{"formula": "Ba2PtAl", "sg": "R3m", "case": "(11-20) surface, 4.4 Å film", "xc": "HSE06", "theoretical bandgap energy [eV]": 0.0}
{"formula": "La3AuAl3Si2", "sg": "P-62m", "case": "(10-10) surface, 18.7 Å film", "xc": "PBEsol", "theoretical bandgap energy [eV]": 0.0}
{"formula": "Hf-Fe-In compound Hf₂FeIn", "sg": "P4/mmm", "xc": "HSE06", "theoretical bandgap energy [eV]": 0.0}
{"formula": "Co3B", "sg": "I-42m", "experiment": "Co3B (Pnma): band gap = 0 eV (a metal, no gap)", "xc": "HISS", "theoretical bandgap energy [eV]": 0.0}
{"formula": "KBH4", "sg": "P42/nmc", "case": "(001) surface, 9.8 Å film", "xc": "PBEsol", "EA [eV]": 0.9}
{"formula": "RaAg2SnS4", "sg": "I222", "xc": "PBEsol", "lowest zone-center optical phonon frequency (negative if imaginary) [1/cm]": 37.15}
{"formula": "K₂N₂Cl", "sg": "C2/m", "xc": "HSE06", "remark": "doubtful: it includes the strain energy of another functional's geometry", "formation enthalpy [eV atom⁻¹]": -0.8}
{"formula": "scandium indium nitride ScInN₂", "sg": "Pmma", "xc": "vdW-DF-cx", "remark": "doubtful: it includes the strain energy of another functional's geometry", "formation enthalpy [eV atom⁻¹]": -1.2}